Computed values

compound	symmetry	system	method	mean distance to the nearest neighbour [Å]	mean distance from the Zr site to its 6 nearest neighbours [Å]
ordered Hf0.6Zr0.4N	C2/m	constrained to the Hf3Nb2N5 lattice	r2SCAN	2.213	2.282